Compound	Symmetry	Theory	Remark	Enthalpy of formation [eV atom⁻¹]
MoSSe	P6$_{3}$mc	DFT-r2SCAN	doubtful: it includes the strain energy of another functional's geometry	-0.85
Ga4AlN5	R3m	PBE+D3	doubtful: it includes the strain energy of another functional's geometry	-0.75